DFT results

formula, system, method, remark, result
single S atom inserted into amorphous Ti42Si8N50, "single cell, lowest-energy site, Ti neighbors at 2.37, 2.48, 2.53 and 2.57 Å, no ZPE", RPBE on rescaled r²SCAN geometries, "not checked against measurements; a site's energy may be too low, if the glass itself settled; a most stable site has a host atom moved to another place, and a lower one may have been missed; a learned potential made the glass", solution energy per atom at the most stable site relative to triplet S2 gas -2.27 eV
single Br atom inserted into amorphous W2N, "in one cell, at the most stable site, with nearby atoms W 2.47, W 2.57, W 2.72, N 2.81, W 3.11 Å away, without zero-point energy", r²SCAN, "not checked against measurements; the glass itself settled at a site, which makes this unsure; a most stable site has a host atom moved to another place, and a lower one may have been missed; a learned potential made the glass", "E_sol (most stable site, per atom, vs. Br2 gas) 0.68 eV"
single N atom inserted into amorphous W36Si14N50, "in one cell, at the most stable site, with nearby atoms Si 1.69, Si 1.74, W 2.15, W 2.30 Å away, without zero-point energy", r²SCAN, "not checked against measurements; the glass itself settled at a site, which makes this unsure; a learned potential made the glass", "E_sol (most stable site, per atom, vs. N2 gas) -1.24 eV"
single O atom inserted into amorphous Ta4N5, "in one cell, at the most stable site, with nearby atoms Ta 2.13, Ta 2.15, Ta 2.25, Ta 2.33, N 2.44 Å away, without zero-point energy", PBEsol on rescaled r²SCAN geometries, "not checked against measurements; a most stable site has a host atom moved to another place, and a lower one may have been missed; a learned potential made the glass", solution energy per atom at the most stable site relative to triplet O2 gas -4.48 eV